DFT results

crystal, symmetry, theory, averaged LO-phonon energy ELO [meV]
Zn2P2S7, "C2, #5", r2SCAN meta-GGA, 34